Simulation summary

Compound & System & Method & Remark & A$_{iso}$(¹¹⁵In) [MHz] & Principal ¹¹⁵In hyperfine coupling constant of least magnitude [MHz] & ¹¹⁵In A-tensor principal value (middle by absolute value) [MHz] & Largest-magnitude principal value of the ¹¹⁵In hyperfine tensor [MHz] \\
\hline
a-InGaZnO$_{4}$ (cooling rate 3 K/ps) & In atom (neighbours O at 2.05, 2.06, 2.13, 2.18 and 2.30 Å; nearest metal Zn at 3.12 Å; 4.36 Å from the defect) at interstitial H (charge 0; as H on metal; nearest metals Zn at 1.8 Å, Zn at 1.9 Å, Ga at 2.5 Å, Zn at 2.8 Å and Ga at 3.2 Å) & HSE06 on r2SCAN geometries & a learned potential made the glass; the structure isn't a minimum in HSE06; this method's Ga and In couplings were 30 to 70% too small in two measured radicals; the isotropic part lacks core polarization; this form is never the stable one in HSE06 & -70.1 & -64.4 & -72.5 & -73.3 \\